Computed values

crystal, space group, case, functional, result
monoclinic HfTi5C3N3, "Cm, no. 8", "+3.6% biaxial strain in the (100) plane, other dimensions held", r²SCAN, "near-Fermi-level density of states (DOS, window half-width ≈ 0.4 eV) 0.325 states/eV per atom; strain energy per atom 49.87 meV atom⁻¹; average in-plane stress (tensile positive) 19.81 GPa"
monoclinic AlInGa4P4As2, "Cm, no. 8", "+2% biaxial strain in the (100) plane, other dimensions held", PBE+D4, harmonic mean of the directional hole effective masses 0.168 m_0